[LAK on r2SCAN geometries] amorphous multicomponent oxide with In, Ga and Zn cations in a mole ratio of 1:3:2, O atom (bonded to 1 Ga and 3 Zn; 2.84 Å from the defect) at an O vacancy (charge 0; the missing O was bonded to 2 Ga and 2 Zn; nearest metals Zn at 1.5 Å, Ga at 1.5 Å, Zn at 2.3 Å, Ga at 2.3 Å and Ga at 3.5 Å) (remark: such values missed their lab check; a learned potential made the glass): C_Q(¹⁷O) = 2.57 MHz
[harmonic transition-state theory on optB88-vdW//rev-vdW-DF2] dissociation step *Al(CH3)3 → *Al(CH3)2 + *CH3 on Cl/Rh(211) with 5.6 Cl atoms per nm² already on the surface, supercell area of 1.07 nm² (remark: the same calculation in rev-vdW-DF2 missed its lab check on clean surfaces' barriers; a bond is so stretched that an adsorbate may be little more than its pieces; an adsorbed state may be short-lived; it may split as it lands; the saddle has no imaginary mode on a rigid slab; the layer rearranges into a higher form than its reference, and a lower one may exist; may be too fast, as any rise to the separated fragments isn't counted): log10 of the forward rate coefficient in s⁻¹ at 200 °C = 12.0, log10 of the forward rate coefficient in s⁻¹ at 300 °C = 12.1, log10 of the forward rate coefficient in s⁻¹ at 400 °C = 12.2
[ωB97M-V/SMD//B3LYP-D4 with 12 explicit outer waters] dissociation of aqueous [Co(C6H5O7)(H2O)3] into H⁺ and [Co(C6H4O7)(H2O)3]⁻, ligand, in any protonation state: citrate (remark: this method missed its lab check; the method's mean absolute error on like measurements is 1.6 log units): dissociation constant (pKa, 25 °C) = 5.4, Δ_rG° at 25 °C = 30.6 kJ/mol
[HSE06 on r2SCAN geometries] amorphous multicomponent oxide with In, Ga and Zn cations in a mole ratio of 3:2:1, O atom (bonded to 2 In and 2 Ga; 3.72 Å from the defect) at an O vacancy with two H 2.1 and 4.1 Å away (charge +2; as one H on metal and a hydroxyl; the missing O was bonded to 1 In and 2 Ga; the metals nearest to the vacant site are Ga at 2.4 Å, In at 2.5 Å, Ga at 2.6 Å, In at 3.2 Å and In at 3.3 Å) (remark: such values missed their lab check; a learned potential made the glass): C_Q(¹⁷O) = 2.74 MHz
[DFT (r2SCAN)] cubic yttrium sesquioxide, point defect Fe_Y, lowest-energy configuration for each charge state (remark: not checked against measurements): (0/-) acceptor level above the valence band = 2.94 eV, d(E_T − E_V)/dp, 0/-1 level = 42 meV/GPa, pressure derivative of the (0/-1) level depth below the conduction-band minimum = -14 meV/GPa
[harmonic transition-state theory on rev-vdW-DF2] decomposition of surface-bound CH3CH2I to surface-bound CH2CH2I and H on Ir(111) with 4.8 coadsorbed I atoms per nm², supercell area of 1.03 nm² (remark: this method missed its lab check on clean surfaces' barriers; the layer rearranges into a higher form than its reference, and a lower one may exist): log10 of the forward rate coefficient in s⁻¹ at 200 °C = 3.2, log10 of the forward rate coefficient in s⁻¹ at 300 °C = 4.7, log10 of the forward rate coefficient in s⁻¹ at 400 °C = 5.8, lg(k_rev/s⁻¹) at 300 °C, site-normalised, unit coverages = 5.3, log10 of the probability of reaction per impinging gas molecule at 300 °C, provided the layer does not block it = -7.2
[r2SCAN on r2SCAN+rVV10 geometries] surface-hydroxylated m-HfO2(-111) (2.3 OH_t and 2.3 OH_br per nm²), surface Hf atom (bonded to 6 O, and to O of the adsorbate; 1.9 Å below the adsorbate-free surface's top heavy atom; one of 2 alike) beside the adsorbed product of the step Cr(CO)6 → Cr(CO)5* + CO, coverage = 0.76/nm2 (remark: the product may have lower forms): ground-state partial charge on Hf from Bader analysis = 2.65 e, spread of the Hf 4f7/2 initial-state shifts across like atoms (highest minus lowest) = 0.15 eV
[r2SCAN molecular dynamics] fluorinated (0001) surface of α-Al2O3 with 15.3 bridging F per nm², recoil ejection of F from the surface, 50° off-normal (outward) kick at a random open azimuth to the topmost F with 2 F-Al bonds to the surface, 13.18 eV, one trajectory, 1.37 nm² cell, 0 K: upward displacement of the F atom at 7.28 fs = 0.52 Å, upward displacement of the F atom at 15.13 fs = 1.02 Å, upward displacement of the F atom at 23.52 fs = 1.55 Å, upward displacement of the F atom at 31.73 fs = 2.02 Å, upward displacement of the F atom at 42.78 fs = 2.56 Å, upward displacement of the F atom at 53.5 fs = 3.01 Å
[LAK on r2SCAN geometries] In2O3 with an amorphous structure, In atom (with a share of the trapped electrons; neighbours O at 2.08, 2.20, 2.23 and 2.27 Å; nearest metal In at 3.09 Å; 1.98 Å from the defect) at an O vacancy (charge 0; the missing O was bonded to 4 In; nearest metals In at 1.7 Å, In at 2.0 Å, In at 2.3 Å, In at 2.7 Å and In at 3.4 Å) (remark: such values missed their lab check, which had only other elements; a learned potential made the glass): ¹¹⁵In nuclear quadrupole coupling constant (C_Q) = -140 MHz, η_Q = 0.88
[r2SCAN+rVV10] single chlorine atom on the (0001) face of magnesium: d_TS(ad–Mg), shortest, lowest-barrier hop = 2.45 Å, vertical distance above the clean surface's outermost atom at the saddle of the minimum-barrier hop = 1.80 Å, magnitude of the adatom's Hirshfeld spin moment at the transition state of the lowest-barrier hop = 0.00 μ_B
[DFT (r2SCAN)] niobium monoarsenide [I41md], freestanding 2.95 nm (001) film, thickness: 20 atomic layers, termination: asymmetric (Nb on top), adsorbate: O (ordered, top side only), coverage: 8.3 atoms/nm² (remark: this method missed its lab check on elements' work functions): mean work function φ (upper and lower surfaces) = 5.25 eV
[harmonic transition-state theory on RPBE//rev-vdW-DF2] elementary step Si2Cl6* → 2 SiCl3* on a tetragonal MoSi2(112) slab with Si termination and 12.1 F/nm² preadsorbed, supercell area of 1.24 nm² (remark: the surface itself rearranges; may include a further rebuilding of the surface; only an estimate, as no saddle converged; may be too fast, as any rise to the separated fragments isn't counted; the reactant is unbound in this method, so this means little): log10 of the forward rate coefficient in s⁻¹ at 200 °C = -11.3, log10 of the forward rate coefficient in s⁻¹ at 300 °C = -6.9, log10 of the forward rate coefficient in s⁻¹ at 400 °C = -3.8
[harmonic transition-state theory on RPBE//rev-vdW-DF2] the reaction ZrCpCl3* + H* → ZrCl3* + CpH* on Si-terminated ZrSi2(021) (axes c < a < b) (remark: the saddle is only one stage's, and another may be higher; DFT didn't follow the whole path): base-10 logarithm of the per-site forward rate constant in s⁻¹ at 200 °C and unit coverages = -8.1, base-10 logarithm of the per-site forward rate constant in s⁻¹ at 300 °C and unit coverages = -4.3, base-10 logarithm of the per-site forward rate constant in s⁻¹ at 400 °C and unit coverages = -1.5, lg(k_rev/s⁻¹) at 300 °C, site-normalised, unit coverages = 0.0
[PBEsol on r2SCAN geometries] boron nitride, recoil event initiated on the boron sublattice, hexagonal BN structure, atom with 3 N neighbours, 192 atoms at 0 K, lattice from r2SCAN+rVV10, recoil direction [-0.46 -0.54 1 -0.4] (46° from a bond), passing 1.0 Å from the N atom 1.0 Å along the path, one run with a 24.8 eV recoil (remark: not checked against measurements): E_stored (relaxed defect configuration) = 11.99 eV
[PBEsol ΔSCF on r2SCAN geometries] gallium monoarsenide, Te_As-Be_Ga associate, charge 0, atom: Be with 3 As at 2.26 Å and 1 Te at 2.51 Å, part of the defect (remark: such values missed their lab check, which had only other elements; one k-point can split like atoms by about 0.3 eV; less sure, as charge may have moved towards the hole): Be 1s core-level binding energy shift relative to substitutional Be on the Ga site in charge state -1 = 0.42 eV
[r2SCAN ΔSCF on r2SCAN+rVV10 geometries] fluorinated anatase TiO2(101) surface holding 5.2 bridging and 5.2 terminal F per nm², surface Ti atom (bonded to 5 O, and to O of the adsorbate; 2.6 Å below the adsorbate-free surface's top heavy atom) beside reacted MoO2Cl2 (turned into Cl2FMoO2 (with F from the slab, on F and Ti)), coverage = 0.86/nm2 (remark: its lab check passed, but had no case like this; other products may be lower; less sure for a transition metal in a compound): Ti 2p3/2 CLS relative to the substrate component = 0.10 eV, Ti 2p3/2 initial-state shift vs. the substrate line = 0.05 eV, core-hole screening contribution to the Ti 2p3/2 BE shift relative to the substrate signal = 0.05 eV
[r2SCAN on HSE06 geometries] diamond cubic Si [Fd-3m], B on Si's site next to Te on Si's site, charge 0, spin 1/2, about Cs symmetry, nucleus: B with 3 Si at 2.07 Å and 1 Te at 2.40 Å, part of the defect, 4.24 Å from the atom with the most spin (remark: the cell is far too small for this state; sensitive to the k-mesh; in a test radical the isotropic part was over 25% off the all-electron value): ¹¹B isotropic HFCC = 8.19 MHz, dipolar hyperfine coupling T of ¹¹B (A∥ = a_iso + 2T) = 3.07 MHz
[DFT (r2SCAN)] amorphous multicomponent oxide with In, Ga and Zn cations in a mole ratio of 2:1:3, Zn atom (bonded to 4 O; 3.55 Å from the defect) at an O vacancy (charge +2; the missing O was bonded to 2 Ga and 2 Zn; nearest metals Ga at 1.9 Å, Zn at 2.4 Å, Ga at 2.4 Å, Zn at 2.5 Å and Zn at 3.6 Å) (remark: such values missed their lab check; a learned potential made the glass; includes a lasting rearrangement of the glass; the sign means little, as η is near 1): ⁶⁷Zn quadrupolar coupling constant C_Q = -23.6 MHz, η_Q = 0.98
[hybrid DFT (HSE06)] hafnium zirconate [Cmmm], point defect Pd_Zr (remark: a charge may not be stable): E_ZPL (electron capture, initial charge -1) = 2.90 eV, relaxation energy for electron capture in charge state -1 = 1.35 eV, average vibrational quantum for electron capture by a centre of charge -1 = 74 meV, Huang–Rhys factor (lower bound) for electron capture in the -1 charge state = 18.3, classical activation energy for non-radiative electron capture by a centre of charge -1 = 0.44 eV, luminescence band maximum for radiative capture of an electron by the defect with charge -1 = 1.54 eV
[RPBE on r2SCAN geometries] Ru-site Hf in amorphous Ru50Ti50, mean across local environments, one per site (remark: not checked against measurements; a learned potential made the glass; only 2 sites gave a value; sites were chosen for an easy hop of the host's atom): solute–vacancy binding energy for an adjacent Ru vacancy (positive = attraction) = -0.21 eV
[optB88-vdW//rev-vdW-DF2] surface decomposition of SiF2I* to SiFI* + F* on the Si termination of Mo5Si3(110) (remark: the same calculation in rev-vdW-DF2 missed its lab check): intrinsic activation energy of the surface step, from the adsorbed reactant = 0.60 eV
[DFT (r2SCAN)] amorphous gallium-zinc oxide (5:1 Ga:Zn), Ga atom (bonded to 4 O at 1.81 to 1.85 Å) (the 3rd highest in coupling of 3 such), sample 6, generated by quenching, no defect introduced (remark: such values missed their lab check; a learned potential made the glass): ⁷¹Ga quadrupolar coupling constant C_Q = -14.0 MHz, η_Q = 0.12
[rev-vdW-DF2] bare Pd(111), ordered monolayer of the carboxylic acid C7H6O2 (R-COOH → RCOO* + ½ H2, R = phenyl), 3.81 molecules per nm², 2 per cell (remark: this kind of calculation missed its lab check; r2SCAN+rVV10's magnetism here may be an artefact; such changes were mostly too negative): ΔWF upon coating = -1.43 eV
[r2SCAN+rVV10//rev-vdW-DF2] reaction cyclo[C(CH3)CH(Si)CHCHCH]* → (MeCp)* + Si* on Sc/Si-terminated ScSi(010) (axes c < a < b) (remark: the same calculation in rev-vdW-DF2 missed its lab check; no saddle, as the path falls straight to the products): ΔE_max of the proposed path vs. adsorbed reactant = 0.11 eV